With DD-PBE0, we obtain for an interstitial O$_{2}$ molecule in a-InZnO with In:Zn = 1:2 (average over sites adjacent to voids) (remark: a learned potential made the glass; not checked against measurements, and a related check on crystals missed) a (0/1−) defect level below the bottom of the conduction band of 1.20 eV.
With DD-PBE0, we obtain for Cl on O's site in amorphous Ga-Zn oxide (Ga:Zn = 1:1) (at an O site originally bonded to Ga at 1.83 Å, Ga at 1.88 Å, Zn at 1.99 Å) (remark: a learned potential made the glass; not checked against measurements; one site in one model; one of its charges may have a lower form; includes a lasting rearrangement of the glass) a (1+/1−) defect level below the bottom of the conduction band of 0.38 eV.
Calculations on self-trapped holes (a peroxide at charge +2) in amorphous In-Ga-Zn oxide (In:Ga:Zn = 2:3:1) (on atoms within a few Å of an O site at the top of the valence band, originally bonded to Ga at 1.86 Å, Zn at 1.88 Å, In at 2.06 Å) with HSE06 (remark: a learned potential made the glass; not checked against measurements, and a related check on crystals missed; a single hole may be bound too weakly; one site in one model; a lower form of another sort isn't counted) yield a (2+/1+) defect level below the bottom of the conduction band of 1.25 eV and a (2+/1+) defect level above the top of the valence band of 1.37 eV.
With HSE06 (relaxed in HSE06), we obtain for F on O's site in amorphous Ga-Zn oxide (Ga:Zn = 5:1) (at an O site originally bonded to Ga at 1.85 Å, Ga at 1.86 Å, Ga at 1.96 Å) (remark: a learned potential made the glass; not checked against measurements; one site in one model; one of its charges may have a lower form; may include the glass's own relaxation; includes a lasting rearrangement of the glass) a (1+/1−) defect level below the bottom of the conduction band of -0.32 eV.
With HSE06 (relaxed in HSE06), we obtain for oxygen interstitial defect in a-In-Ga-O, In/Ga = 1/1 (site whose relaxed q = 0 state is a peroxy group, bonds in Å: first O to Ga 1.91 and In 2.38, second O to In 2.12 and 2.13) (remark: a learned potential made the glass; not checked against measurements, and a related check on crystals missed; the RPA puts such levels lower in energy; one site in one model) a (0/2−) defect level below the bottom of the conduction band of 0.73 eV.
With DD-PBE0, we obtain for the F_O defect in a-In-Ga-O (In/Ga = 2/1) (site: O, original coordination: 4 In (2.12, 2.15, 2.24, 2.26 Å)) (remark: a learned potential made the glass; not checked against measurements; one site in one model; one of its charges may have a lower form; it settled at another place or with other bonds; includes a lasting rearrangement of the glass) a (1+/1−) defect level below the bottom of the conduction band of -0.99 eV.
Calculations on the Cl_O defect in a-In-Ga-Zn-O with a cation ratio of In:Ga:Zn = 1:3:2 (O site, defect-free cell: d(O–Ga) = 1.79 Å, d(O–Zn) = 1.94, 2.10 Å, d(O–In) = 2.41 Å) with r2SCAN (remark: a learned potential made the glass; not checked against measurements; one site in one model; one of its charges may have a lower form; the ion has left its site, so it's more like an interstitial near a neutral vacancy; includes a lasting rearrangement of the glass) yield a (1+/1−) defect level below the bottom of the conduction band of 0.03 eV.
With DD-RSH-CAM, we obtain for interstitial Na in B-Nb2O5 (C2/c) (remark: a lower state may be missing; this method missed its lab check) a (1+/0) defect level below the bottom of the conduction band of 0.40 eV.
Calculations on an O vacancy holding one H in amorphous In-W oxide (In:W = 14:1) (averaged over sites) with r2SCAN (remark: a learned potential made the glass; not checked against measurements; the RPA puts such levels lower in energy; single trapped electrons weren't searched, and may be lower in hybrids; some of its traps are shallow in r2SCAN, and may ionise in a larger cell; leaves out sites that trap nothing; at some sites another trap is over 1 eV lower) yield a (1+/1−) defect level below the bottom of the conduction band of -1.35 eV and an E$_{c}$ − E(+1/-1), both charge states taken after any downhill hop of -1.42 eV.
With r2SCAN, we obtain for interstitial hydrogen in amorphous indium silicon zinc oxide (In:Si:Zn = 3:1:2) (N = 145 atoms, sample 4) (remark: a learned potential made the glass; not checked against measurements; the RPA puts such levels lower in energy) a charge transition level ε(+1/-1) below the CBM using the lowest-energy site of each charge state (-1 state restricted to the hydride) of -0.83 eV and a (+1/-1) charge transition level below the conduction band minimum, between the most stable site of each charge state of -0.69 eV.
With r2SCAN, we obtain for oxygen vacancy in amorphous indium–tin–zinc oxide (In:Sn:Zn atomic ratio 1:1:1) (averaged over sites) (remark: a learned potential made the glass; not checked against measurements; the RPA puts such levels lower in energy; leaves out sites that trap nothing, so probably too deep for the whole film; some of its traps are shallow in r2SCAN, and may ionise in a larger cell) a (2+/0) defect level below the bottom of the conduction band of -0.57 eV, an E$_{c}$ − E(+2/0), both charge states taken after any downhill hop of -0.70 eV and a (+2/0) level depth below E$_{C}$, both charge states fixed at one site of -0.27 eV.
Calculations on oxygen vacancy in amorphous indium–gallium–zinc oxide (In:Ga:Zn atomic ratio 1:4:1) (N = 174 atoms, sample 6) with HSE06 (relaxed in HSE06) (remark: a learned potential made the glass; not checked against measurements; the RPA puts such levels lower in energy) yield a (+2/0) charge transition level below the conduction band minimum, between the most stable site of each charge state of 0.24 eV.
With HSE06, we obtain for V_O in a-InGaZnO$_{4}$ (cooling rate 270 K/ps) (5-site average, 2 In + 1 Ga around O) (remark: a learned potential made the glass; not checked against measurements; the RPA puts such levels lower in energy; some of its traps are shallow in r2SCAN, and may ionise in a larger cell) a (2+/0) defect level below the bottom of the conduction band of 0.09 eV.
With DD-RSH-CAM, we obtain for a Fe substitutional on Si (FeSi) in N2 O1 Si2 (#36) (remark: less sure for a partly filled d or f shell; a charge may not be stable; the carriers may be the host's own; the host's gap may be too wide; this method missed its lab check) a (2−/4−) defect level below the bottom of the conduction band of 0.10 eV.
Calculations on interstitial oxygen in amorphous indium gallium zinc oxide (In:Ga:Zn = 10:1:1) (site whose q = 0 optimized structure is a peroxide, cation distances 2.12 Å (In) and 2.15 Å (Ga) for one O, 2.17 and 2.18 Å (both In) for the other) with HSE06 (remark: a learned potential made the glass; not checked against measurements, and a related check on crystals missed; a single hole may be bound too weakly; one site in one model; includes a lasting rearrangement of the glass; a lower form of another sort isn't counted) yield a (1−/2−) defect level below the bottom of the conduction band of 1.05 eV and a (1−/2−) defect level above the top of the valence band of 0.96 eV.
Calculations on a Co substitutional on Pb (CoPb) in tetragonal PbTiO$_{3}$ with HSE06 (remark: less sure for a partly filled d or f shell; the host's gap is unsure; this method missed its lab check) yield a (0/1−) defect level below the bottom of the conduction band of 0.19 eV.
With HISS, we obtain for Cl on O's site in amorphous In-Zn oxide (In:Zn = 1:1) (at an O site originally bonded to In at 2.08 Å, In at 2.12 Å, In at 2.15 Å) (remark: a learned potential made the glass; not checked against measurements; one site in one model; one of its charges may have a lower form; may include the glass's own relaxation; includes a lasting rearrangement of the glass) a (1+/1−) defect level below the bottom of the conduction band of -0.44 eV.
Calculations on H on O's site in alpha-quartz GeO2 (P3121) with HSE06 (remark: a charge may not be stable; the host's gap may be too narrow; this method missed its lab check) yield a (1+/0) defect level below the bottom of the conduction band of 1.10 eV and a (0/1−) defect level below the bottom of the conduction band of 0.94 eV.
Calculations on interstitial O in amorphous In-Ga oxide (In:Ga = 1:2) (at a site where it rests at charge 0 as a peroxide ion, with O bonded to Ga at 1.91 Å, Ga at 1.94 Å, and O bonded to Ga at 1.99 Å, Ga at 2.03 Å) with HSE06 (remark: a learned potential made the glass; not checked against measurements, and a related check on crystals missed; the RPA puts such levels lower in energy; one site in one model; includes a lasting rearrangement of the glass) yield a (0/2−) defect level below the bottom of the conduction band of 1.11 eV.